| crystal | space group | functional | result |
|---|---|---|---|
| PtCr4Mo | F-43m, cubic | r²SCAN | σ_abs/V for a small spherical nanoparticle in water at λ = 400–700 nm 8.1 μm²/μm³; σ_abs/V for a small spherical nanoparticle in water at λ = 700–1350 nm 2.8 μm²/μm³ |
| CoZrGe | Pnma, orthorhombic | r²SCAN | zz component of the Zr electric-field-gradient tensor in its principal axis system -3.24 ×10²¹ V/m²; ηQ(Zr) 0.56; unsigned quadrupole coupling constant (QCC) of Zr 13.8 MHz; highest NQR transition frequency for Zr 3.92 MHz; zz component of the Co electric-field-gradient tensor in its principal axis system 4.13 ×10²¹ V/m²; ηQ(Co) 0.93 |
| ZnLiRbCl4 | P21/m, monoclinic | r2SCAN+rVV10 | energy above the convex hull 26 meV/atom; crystal binding energy relative to isolated atoms 3.23 eV/atom; ρ 2.89 g/cm³ |
| Y2MgVO6 | C2/m | r2SCAN+U | electron effective mass m* along a direction tilted 4° from the reciprocal axis a* 4.1 mₑ; b-axis electron effective mass 6.4 mₑ; me* at 4° from c 6.6 mₑ |